{"compound": "trigonal HfZrNbS6", "space_group": "P3m1", "method": "r2SCAN+rVV10", "density of states within about 0.2 eV of the Fermi energy [states/eV per atom]": 0.283}